SrPb2PtO6 (P21/c)
functional: r2SCAN meta-GGA
⟨V_Bader⟩(Sr): 17.0 Å³
⟨V_Bader⟩(Pb): 19.2 Å³
⟨V_Bader⟩(Pt): 12.0 Å³
⟨V_Bader⟩(O): 13.0 Å³

In3Ir2Sr4 (C2/m)
functional: r2SCAN meta-GGA
⟨V_Bader⟩(Sr): 23.8 Å³
⟨V_Bader⟩(Ir): 32.6 Å³
⟨V_Bader⟩(In): 35.6 Å³

CCoLa2 (Immm)
functional: r2SCAN+rVV10
⟨V_Bader⟩(La): 32.2 Å³
⟨V_Bader⟩(Co): 20.0 Å³
⟨V_Bader⟩(C): 12.7 Å³

GaPoI (Pnnm)
functional: r2SCAN+rVV10
⟨V_Bader⟩(Ga): 19.4 Å³
⟨V_Bader⟩(Po): 40.9 Å³
⟨V_Bader⟩(I): 46.8 Å³

Ba4Th3PuN8 (R-3m)
functional: r2SCAN meta-GGA
⟨V_Bader⟩(Ba): 24.8 Å³
⟨V_Bader⟩(Th): 19.5 Å³
⟨V_Bader⟩(Pu): 18.1 Å³
⟨V_Bader⟩(N): 16.9 Å³

C16H30NiO6 (P-1)
functional: r2SCAN+rVV10
⟨V_Bader⟩(Ni): 8.5 Å³
⟨V_Bader⟩(H): 6.3 Å³
⟨V_Bader⟩(C): 9.0 Å³
⟨V_Bader⟩(O): 13.9 Å³

Ga2Mn2V3 (R-3m)
functional: r2SCAN meta-GGA
⟨V_Bader⟩(V): 12.0 Å³
⟨V_Bader⟩(Mn): 13.7 Å³
⟨V_Bader⟩(Ga): 15.7 Å³

NNi4Zn (C2/c)
functional: r2SCAN meta-GGA
⟨V_Bader⟩(Ni): 10.8 Å³
⟨V_Bader⟩(Zn): 11.5 Å³
⟨V_Bader⟩(N): 7.5 Å³

C13H15Cl4NO4 (P2_1)
functional: r2SCAN+rVV10
⟨V_Bader⟩(C): 8.5 Å³
⟨V_Bader⟩(H): 5.7 Å³
⟨V_Bader⟩(O): 16.3 Å³
⟨V_Bader⟩(N): 13.2 Å³
⟨V_Bader⟩(Cl): 29.1 Å³

COTi4 (I4_1md)
functional: r2SCAN meta-GGA
⟨V_Bader⟩(Ti): 12.8 Å³
⟨V_Bader⟩(C): 14.5 Å³
⟨V_Bader⟩(O): 9.9 Å³

NbO12P2SY (Cc)
functional: r2SCAN meta-GGA
⟨V_Bader⟩(Y): 12.8 Å³
⟨V_Bader⟩(Nb): 9.2 Å³
⟨V_Bader⟩(P): 2.8 Å³
⟨V_Bader⟩(S): 3.4 Å³
⟨V_Bader⟩(O): 17.0 Å³

Ni4Sb4TiZr2 (Pm)
functional: r2SCAN meta-GGA
⟨V_Bader⟩(Zr): 14.5 Å³
⟨V_Bader⟩(Ti): 11.3 Å³
⟨V_Bader⟩(Ni): 14.8 Å³
⟨V_Bader⟩(Sb): 25.3 Å³

TlZnAsSe3 (P21/m)
functional: r2SCAN+rVV10
⟨V_Bader⟩(Tl): 30.0 Å³
⟨V_Bader⟩(Zn): 13.4 Å³
⟨V_Bader⟩(As): 17.9 Å³
⟨V_Bader⟩(Se): 30.3 Å³

C8H5NO2 (P-1)
functional: r2SCAN+rVV10
⟨V_Bader⟩(C): 9.5 Å³
⟨V_Bader⟩(H): 4.8 Å³
⟨V_Bader⟩(O): 16.5 Å³
⟨V_Bader⟩(N): 21.9 Å³

Al3Ir4Mg (P4/mmm)
functional: r2SCAN meta-GGA
⟨V_Bader⟩(Mg): 4.5 Å³
⟨V_Bader⟩(Ir): 22.9 Å³
⟨V_Bader⟩(Al): 4.3 Å³

YSc3Zn4 (P4/mmm)
functional: r2SCAN meta-GGA
⟨V_Bader⟩(Y): 16.6 Å³
⟨V_Bader⟩(Sc): 12.6 Å³
⟨V_Bader⟩(Zn): 25.4 Å³